Simulation summary

[DFT (PBEsol)] BaCrF6 (space group R-3m), at 4 GPa: magnetization M = 0.25 μ_B/atom
[DFT (r2SCAN)] Mg2SeTe (space group R3m): volume per atom = 29.8 A^3/atom
[hybrid DFT (HSE06)] YAl2 (space group P6/mmm), +2% isotropic strain within the (0001) plane: volume per atom = 21.5 A^3/atom
[DFT (PBEsol)] SrCaCdAsSb (space group Cmc2_1): CBM effective mass = 0.11 m0
[vdW-DF2] 2H-TaTe2 (space group P6_3/mmc): heat of formation = -0.22 eV/atom
[AM05] Mg4ZnSe5 (space group R-3m): heat of formation = -1.04 eV/atom
[DFT (PBEsol)] IrPt (space group R-3m): Debye temperature derived from elastic moduli = 350.8 K
[HSE03+SOC] Ta9Sn2Pb (space group C2/m): volume per atom = 18.7 A^3/atom
[PET-MAD-S 1.6+D3(BJ) (machine-learned potential)] La3Se2SF3 (space group R32): elastic tensor component C44 = 30.71 GPa, Poisson's ratio (Hill) = 0.304, polycrystalline longitudinal sound velocity = 4.810 km s⁻¹, polycrystalline shear wave velocity = 2.551 km s⁻¹, Debye temperature derived from elastic moduli = 309.6 K
[DFT (PBEsol)] Li2CdSnTe4 (space group I-4): volume per atom = 32.3 A^3/atom
[r2SCAN+SOC] Ag2SnH6 (space group Fm-3m): volume per atom = 11.0 A^3/atom
[DFT (PBEsol)] Fr2AsCl5 (space group I4mm) (remark: without LO-TO splitting): ω_max(Γ) = 359 cm-1
[SevenNet-l3i5 (machine-learned potential)] SrZrGe2O7 (space group C2): heat of formation = -2.43 eV/atom
[DFT (PBEsol)] Mg2C (space group Fm-3m), +3% isotropic strain within the (001) plane (remark: doubtful): static dielectric constant = 19.6
[hybrid DFT (HSE06)] CsLi2As (space group R-3m): theoretical energy band gap = 1.20 eV
[DFT (PBEsol)] Mg2ZnN2 (space group I4/mmm), at 12 GPa (remark: without LO-TO splitting): ω_max(Γ) = 770 cm-1
[r2SCAN+D3(BJ)-ATM] BaCu2SiSe2Te2 (space group C2): theoretical energy band gap = 1.12 eV
[OFR2] Hf2ZrN2 (space group R-3m): heat of formation = -1.67 eV/atom
[PET-OMat-S (machine-learned potential)] Sc2Cd2C (space group R-3m): bulk modulus B = 60 GPa
[r2SCAN+rVV10] Ca2TeI2 (space group R-3m): CBM effective mass = 0.67 m0
[PET-OMat-S (machine-learned potential)] FeTaO4 (space group I-4m2), -3.6% isotropic strain within the (001) plane: volume per atom = 12.6 A^3/atom
[DD-RSH-CAM] Na3ClBr2 (space group P-3m1), at 0.5 GPa: theoretical energy band gap = 7.49 eV
[BLYP+D3(BJ)] Sr2GeSiN4 (space group I-4), at the lattice parameters of Ca2GeSiN4: theoretical Eg^dir = 4.057 eV
[GW (G0W0@HSE06)] AuBiS2 (space group R-3m), +0.75% isotropic strain within the (0001) plane: theoretical energy band gap = 1.31 eV
[PET-MAD-S 1.6 (machine-learned potential)] Ga4Al3N5As2 (space group Cm): bulk modulus B = 136 GPa
[revTPSS] RbPbSbCl6 (space group P312) (remark: doubtful: it includes the strain energy of another functional's geometry): heat of formation = -1.25 eV/atom
[DFT (PBEsol)] Cs2TeBr3Cl3 (space group Cm) (remark: doubtful: it relaxed to a cell whose proportions differ from the given one's by over 8%): direction-averaged hole mass mh (harmonic mean) = 1.542 m0, Voigt–Reuss–Hill shear modulus = 6.16 GPa, polycrystalline Young's modulus (Hill) = 15.53 GPa, Poisson's ratio (Hill) = 0.261, polycrystalline longitudinal sound velocity = 2.174 km s⁻¹
[PET-OMAD-S (machine-learned potential)] Cu2Hg2Ga2TeS5 (space group P1): heat of formation = -0.39 eV/atom
[hybrid DFT (HSE06)] HgGeS (space group P3m1), -2.4% isotropic strain within the (0001) plane: theoretical Eg^dir = 1.299 eV
[MACE-MPA-0 (machine-learned potential)] MnPt7 (space group Fm-3m) (remark: not the ground state): polycrystalline longitudinal sound velocity = 4.200 km s⁻¹, polycrystalline shear wave velocity = 1.899 km s⁻¹, Debye temperature derived from elastic moduli = 255.8 K
[LAK] Sc2AgAl (space group P4/mmm), at the lattice parameters of Sc2CuAl: average DOS within approximately ±0.2 eV of the Fermi level = 0.532 states/eV per atom, average vF = 3.899 10⁵ m/s
[SevenNet-0 (machine-learned potential)] ZnZrO3 (space group Pnma) (remark: without LO-TO splitting): ω_max(Γ) = 702 cm-1